## Cu2ZnGeS1.5Se2.5 (I-42m), substitutionally disordered alloy
HSE06 results
computed band-gap energy: 1.09 eV

## Si-I, complex of a substitutional C atom and an interstitial N atom (C_Si–N_i)
HSE06 results
net magnetic moment of the defect with charge +1: 0 μ_B
net magnetic moment of the defect with charge 0: 1 μ_B
net magnetic moment of the defect with charge -1: 0 μ_B

## 4H-CSi, Si vacancy defect (v_Si)
HSE06 results
remark: v_Si(+1) can rearrange into a lower defect; v_Si can rearrange into a lower defect; at or just beyond a band edge in HSE06
donor level (+/0) above Ev: 0.00 eV
donor level (+/0) below Ec: 3.14 eV

## CaZr0.5Rh0.5O3 (Pnma), substitutionally disordered alloy
r²SCAN results
average Zr–O bond length: 2.08 Å
average Rh–O bond length: 2.01 Å